First-principles data

1. Ge7Sn (Pm, #6): r²SCAN+rVV10 electronic density of states near the Fermi level (within about 0.4 eV) 0.044 states/eV per atom
2. AuBi2K2Rb3 (R-3m, #166), neutral rubidium on the gold site (RbAu), 32-atom host supercell, chemical potentials taken from the elemental phases: AM05 (remark: doubtful: it includes the strain energy of another functional's geometry) energy of formation 1.58 eV